Simulation summary

SevenNet-0 (machine-learned potential) run on GeSiCSn (P3m1), (11-20) surface, 3.7 Å film finished: surface energy γ = 0.72 J/m²